Calculated properties

At the GGA-PBEsol level, hexagonal Hg₃B₂Ge₃C₂ (#187) (on the lattice of Zn3B2Ge3C2) shows a theoretical band gap of 0.0 eV.
According to r²SCAN, a 2D sheet of ordered GeS₀.₅Se₀.₅ (+1.2% biaxial strain in its plane) has an ionization energy of 4.7 eV.
At the optB88-vdW level, orthorhombic P₂Se₅ (#43) (+2.4% biaxial strain in the (100) plane) shows an energy relative to the unstrained cell of 2.122 meV/atom and a mean in-plane stress, positive in tension of 0.447 GPa.
According to GGA-PBEsol, AlB2-type TaB₂ has an elastic constant C13 of 210.0 GPa, an elastic constant C33 of 485.0 GPa, an elastic constant C44 of 227.4 GPa, a Poisson's ratio (Hill average) of 0.230, a longitudinal speed of sound in a polycrystal of 6.961 km/s and a transverse speed of sound in a polycrystal of 4.121 km/s.
According to WC, a 2D sheet of AuCl (+0.5% biaxial strain in its plane) has an electron effective mass of 3.02 electron masses.
According to MACE-MPA-0 (machine-learned potential), rhombohedral CaZrP₂ (#166) has a bulk modulus of 77 GPa.
According to PET-OMat-S+D3(BJ) (machine-learned potential), tetragonal BaSr₂PAs (#99) has an elastic constant C44 of 0.69 GPa and a Poisson's ratio (Hill average) of 0.414.
According to rigid-ion Morse (force field), orthorhombic ordered Sr₀.₅Ca₀.₅SnO₃ (#44) has a volume of 13 Å³ per atom.